We ran LAK on a 2D sheet of ordered Mo₀.₂₅W₀.₇₅Se₂ (+2% equibiaxial in-plane strain) and found that its E_vac − E_CBM is 3.99 eV.
When a sheet of W2MoTe2SSe3 (+0.75% biaxial strain in its plane) is calculated with PBE (remark: doubtful), the E_vac − E_CBM is 3.68 eV.
When a 2D sheet of CdSeMoO₆ is calculated with LDA, the E_vac − E_CBM is 5.47 eV.
We ran HSE06 on a sheet of GeSe (-1% biaxial strain in its plane) (remark: doubtful) and found that its E_vac − E_CBM is 3.07 eV.
When a sheet of GeS (+2% biaxial strain in its plane) is calculated with PBE, the E_vac − E_CBM is 3.28 eV.
We ran LDA on a sheet of PbSe (+2% biaxial strain in its plane) and found that its E_vac − E_CBM is 3.66 eV.
When a 2D sheet of GeBiSbTe₄ (ΔL/L0 = +4% along the in-plane direction orthogonal to a shortest lattice vector, other dimensions clamped) is calculated with LDA, the E_vac − E_CBM is 4.72 eV.
We ran HSE06 on a 2D sheet of ordered WS₁.₅Se₀.₅ (remark: doubtful) and found that its E_vac − E_CBM is 3.32 eV.
We ran PBEsol on a sheet of TeMoO6 (remark: doubtful) and found that its E_vac − E_CBM is 7.91 eV.
When a 2D sheet of BaSb₂Te₄ is calculated with r2SCAN, the E_vac − E_CBM is 4.55 eV.
We ran HSE06@PBE on a sheet of MoTe2 (+4.5% uniaxial strain in its plane, at right angles to a shortest lattice vector) and found that its E_vac − E_CBM is 3.50 eV.
We ran PW91 on a sheet of CoBrCl (+1% biaxial strain in its plane) and found that its E_vac − E_CBM is 6.00 eV.
We ran PBE+D3(BJ) on a 2D sheet of gallium telluride (GaTe) (ΔL/L0 = +3% along the in-plane direction orthogonal to a shortest lattice vector, other dimensions clamped) and found that its E_vac − E_CBM is 3.92 eV.
We ran rVV10 on a 2D sheet of GeSb₂S₂Te₂ (+1.6% equibiaxial in-plane strain) (remark: doubtful) and found that its E_vac − E_CBM is 5.73 eV.
We ran HSE06 on a sheet of NiO2 (+1.5% biaxial strain in its plane) and found that its E_vac − E_CBM is 6.80 eV.
When a 2D sheet of tin(II) iodide (SnI₂) is calculated with LDA, the E_vac − E_CBM is 4.33 eV.